First-principles data

[r2SCAN+rVV10] Al/Ta co-substituted Pca2₁ Hf₀.₅Zr₀.₅O₂ (Al on 6.25% of cation sites, Ta on 6.25% of cation sites), clamped to the polar phase's (001) plane at +2% biaxial strain, in its own lowest orientation, one quasi-random Hf14Zr14Al2Ta2O64 cell (remark: not checked against measurements): energy relative to the monoclinic film = 52.6 meV per formula unit